compound	space group	case	functional	average electron effective mass [mₑ]
CdHg3Mg4S2Se6	Cm	-2% uniaxial strain along [010]	r²SCAN	0.11